r2SCAN, averaged at 300 K run on monoclinic Ga₂NbSbO₈ (P2) finished: ⟨mh*⟩ = 5.45 m₀
hybrid DFT (HSE06) run on trigonal Tl₂BeF₄ (P3) finished: calculated lowest direct bandgap = 5.40 eV
r2SCAN+rVV10 run on Rb2Be2O3 (P21/c) finished: mean atomic volume = 17.4 Å3/atom
DFT (r2SCAN) run on tetragonal LaRuIrBe₂ (I4̄m2) finished: ρ = 8.97 g/cm3, energy above the lowest-energy combination of other phases = 116 meV/atom, atomization energy per atom = 5.45 eV/atom, DOS at the Fermi level = 0.25 per eV per atom
DFT (r2SCAN) run on ilmenite AgSbO₃ finished: ion-clamped dielectric constant (r²SCAN) = 4.46
DFT (r2SCAN) run on Mg2PtO4 (Imma) finished: formation energy per atom = -2.00 eV/atom
DFT-PBEsol run on NaZnP (P63/mmc) finished: net magnetization = 0.00 Bohr magnetons per atom
DFT (r2SCAN) run on Ba3Pd2ZnP3 (P-62m) finished: ρ = 5.91 g/cm3, energy above the lowest-energy combination of other phases = 11 meV/atom, atomization energy per atom = 3.94 eV/atom, DOS at the Fermi level = 0.23 per eV per atom
r2SCAN+rVV10 run on rhombohedral GeSb₂Se₄ (R3̄m) finished: net magnetization = 0.00 Bohr magnetons per atom
DFT (r2SCAN) run on orthorhombic NaTi₂Ni₃Sb₃ (Imm2) finished: net magnetization = 0.00 Bohr magnetons per atom
r2SCAN+rVV10 run on rhombohedral CdInCl₃ (R3m) finished: net magnetization = 0.00 Bohr magnetons per atom
anisotropic Eliashberg theory in r2SCAN run on rhombohedral ErNb₃C₄ (R3̄m) finished: r2SCAN superconducting critical temperature from the anisotropic Eliashberg equations = 15.7 K